DFT results

| Formula | Symmetry | Method | Result |
|---|---|---|---|
| Sn3S5Se | R3, no. 146 | LDA | elastic constant C13 20.62 GPa; elastic constant C33 33.47 GPa; elastic constant C44 13.31 GPa; Voigt-Reuss-Hill Poisson ratio ν_VRH 0.247 |
| La2CuZn | R3m | rVV10 | elastic constant C13 17.59 GPa; elastic constant C33 29.91 GPa; elastic constant C44 16.43 GPa; Voigt-Reuss-Hill Poisson ratio ν_VRH 0.241; longitudinal sound speed in the polycrystalline material 2.967 km s⁻¹; transverse acoustic velocity vT in polycrystalline form 1.732 km s⁻¹ |
| MgB | R-3m, no. 166 | r2SCAN | elastic constant C13 13.96 GPa; elastic constant C33 184.0 GPa; elastic constant C44 24.81 GPa; Voigt-Reuss-Hill Poisson ratio ν_VRH 0.223 |
| WTi2Pt | P4/mmm, no. 123 | LDA | elastic constant C13 181.1 GPa; elastic constant C33 328.3 GPa; elastic constant C44 86.15 GPa; Voigt-Reuss-Hill Poisson ratio ν_VRH 0.327; longitudinal sound speed in the polycrystalline material 5.145 km s⁻¹; transverse acoustic velocity vT in polycrystalline form 2.611 km s⁻¹ |
| Mg4CdZnO6 | P-3m1 | PBEsol | elastic constant C13 88.89 GPa; elastic constant C33 315.9 GPa; elastic constant C44 76.14 GPa; median optical excitation energy 9.033 eV; Voigt-Reuss-Hill Poisson ratio ν_VRH 0.266; longitudinal sound speed in the polycrystalline material 7.378 km s⁻¹ |
| Sc4IrAu | P4/mmm, no. 123 | HSE06 | elastic constant C13 68.03 GPa; elastic constant C33 107.6 GPa; elastic constant C44 61.38 GPa; largest local spin magnetic moment μ_spin 0.265 μ_B; Voigt-Reuss-Hill Poisson ratio ν_VRH 0.303; longitudinal sound speed in the polycrystalline material 4.275 km s⁻¹ |
| TiIn3 | I4/mmm, no. 139 | LDA | elastic constant C13 52.33 GPa; elastic constant C33 154.5 GPa; elastic constant C44 47.17 GPa; Voigt-Reuss-Hill Poisson ratio ν_VRH 0.270; longitudinal sound speed in the polycrystalline material 4.409 km s⁻¹; transverse acoustic velocity vT in polycrystalline form 2.475 km s⁻¹ |
| SnSbAsO6 | P312 | PBEsol | elastic constant C13 63.79 GPa; elastic constant C33 117.3 GPa; elastic constant C44 37.24 GPa; Voigt-Reuss-Hill Poisson ratio ν_VRH 0.315; longitudinal sound speed in the polycrystalline material 5.538 km s⁻¹; transverse acoustic velocity vT in polycrystalline form 2.879 km s⁻¹ |
| MgLa2FeO6 | R-3, no. 148 | PBEsol | elastic constant C13 113.4 GPa; elastic constant C33 296.0 GPa; elastic constant C44 74.44 GPa; largest local spin magnetic moment μ_spin 1.609 μ_B; Voigt-Reuss-Hill Poisson ratio ν_VRH 0.336; longitudinal sound speed in the polycrystalline material 6.145 km s⁻¹ |
| Y4InAl2N7 | R3m, no. 160 | PBEsol | elastic constant C13 97.84 GPa; elastic constant C33 360.7 GPa; elastic constant C44 93.42 GPa; Voigt-Reuss-Hill Poisson ratio ν_VRH 0.294; longitudinal sound speed in the polycrystalline material 7.128 km s⁻¹; transverse acoustic velocity vT in polycrystalline form 3.852 km s⁻¹ |
| Mg2PbSe4 | I-42m, no. 121 | PBEsol | elastic constant C13 22.28 GPa; elastic constant C33 40.10 GPa; elastic constant C44 18.69 GPa; Voigt-Reuss-Hill Poisson ratio ν_VRH 0.286; longitudinal sound speed in the polycrystalline material 2.710 km s⁻¹; transverse acoustic velocity vT in polycrystalline form 1.485 km s⁻¹ |
| BiGaO2S | P4mm, no. 99 | LDA | elastic constant C13 67.03 GPa; elastic constant C33 141.8 GPa; elastic constant C44 29.90 GPa; Voigt-Reuss-Hill Poisson ratio ν_VRH 0.322; longitudinal sound speed in the polycrystalline material 4.902 km s⁻¹; transverse acoustic velocity vT in polycrystalline form 2.513 km s⁻¹ |
| ZrIn2Ga | I4/mmm | PBEsol | elastic constant C13 46.85 GPa; elastic constant C33 172.6 GPa; elastic constant C44 66.11 GPa; direction-averaged Drude plasma frequency 4.718 eV; Drude plasma frequency for light polarized in the basal plane 4.859 eV; intraband plasma frequency ωp (E ∥ c) 4.421 eV |
| MgZnSi2As4 | I-4, no. 82 | PBEsol | elastic constant C13 54.50 GPa; elastic constant C33 92.29 GPa; elastic constant C44 46.23 GPa; Voigt-Reuss-Hill Poisson ratio ν_VRH 0.286; longitudinal sound speed in the polycrystalline material 5.242 km s⁻¹; transverse acoustic velocity vT in polycrystalline form 2.869 km s⁻¹ |
| InAl3P3Sb | P3m1, no. 156 | PBEsol | elastic constant C13 37.79 GPa; elastic constant C33 144.2 GPa; elastic constant C44 28.28 GPa; Voigt-Reuss-Hill Poisson ratio ν_VRH 0.286; hardness (Vickers, empirical estimate) 5.327 GPa; longitudinal sound speed in the polycrystalline material 5.713 km s⁻¹ |
| TiPdIrAu | I-4m2, no. 119 | PBEsol | elastic constant C13 193.4 GPa; elastic constant C33 331.5 GPa; elastic constant C44 127.5 GPa; direction-averaged Drude plasma frequency 4.401 eV; Drude plasma frequency for light polarized in the basal plane 3.875 eV; intraband plasma frequency ωp (E ∥ c) 5.299 eV |
| RbAlSi | P-6m2, no. 187 | GAM | elastic constant C13 3.16 GPa; elastic constant C33 47.27 GPa; elastic constant C44 11.61 GPa; Voigt-Reuss-Hill Poisson ratio ν_VRH 0.216; longitudinal sound speed in the polycrystalline material 4.986 km s⁻¹; transverse acoustic velocity vT in polycrystalline form 3.000 km s⁻¹ |
| RbIrS2 | R3m | PBEsol | elastic constant C13 41.15 GPa; elastic constant C33 103.0 GPa; elastic constant C44 31.73 GPa; Voigt-Reuss-Hill Poisson ratio ν_VRH 0.274; longitudinal sound speed in the polycrystalline material 4.377 km s⁻¹; transverse acoustic velocity vT in polycrystalline form 2.444 km s⁻¹ |
| Cd2Mg5Se7 | R3m, no. 160 | PBEsol | elastic constant C13 33.78 GPa; elastic constant C33 76.96 GPa; elastic constant C44 13.04 GPa; Voigt-Reuss-Hill Poisson ratio ν_VRH 0.360; longitudinal sound speed in the polycrystalline material 4.146 km s⁻¹; transverse acoustic velocity vT in polycrystalline form 1.939 km s⁻¹ |
| GaAlAsSb | P3m1 | r2SCAN | elastic constant C13 26.32 GPa; elastic constant C33 139.5 GPa; elastic constant C44 30.54 GPa; Voigt-Reuss-Hill Poisson ratio ν_VRH 0.246; hardness (Vickers, empirical estimate) 5.799 GPa; longitudinal sound speed in the polycrystalline material 4.919 km s⁻¹ |
| V2Al | I4/mmm, no. 139 | HSE06 | elastic constant C13 100.9 GPa; elastic constant C33 251.9 GPa; elastic constant C44 125.3 GPa; Voigt-Reuss-Hill Poisson ratio ν_VRH 0.240; longitudinal sound speed in the polycrystalline material 7.705 km s⁻¹; transverse acoustic velocity vT in polycrystalline form 4.504 km s⁻¹ |
| Sr2MgAu | R3m, no. 160 | PBEsol | elastic constant C13 12.86 GPa; elastic constant C33 20.77 GPa; elastic constant C44 7.93 GPa; direction-averaged Drude plasma frequency 3.778 eV; Drude plasma frequency for light polarized in the basal plane 3.884 eV; intraband plasma frequency ωp (E ∥ c) 3.558 eV |
| Mg2LaHgP3 | P6_3/mmc, no. 194 | HSE06 | elastic constant C13 30.23 GPa; elastic constant C33 109.4 GPa; elastic constant C44 24.59 GPa; Voigt-Reuss-Hill Poisson ratio ν_VRH 0.275; longitudinal sound speed in the polycrystalline material 4.878 km s⁻¹; transverse acoustic velocity vT in polycrystalline form 2.719 km s⁻¹ |
| HfTiZnGa | I-4m2, no. 119 | PBEsol | elastic constant C13 105.1 GPa; elastic constant C33 168.8 GPa; elastic constant C44 99.67 GPa; Voigt-Reuss-Hill Poisson ratio ν_VRH 0.307; longitudinal sound speed in the polycrystalline material 4.631 km s⁻¹; transverse acoustic velocity vT in polycrystalline form 2.443 km s⁻¹ |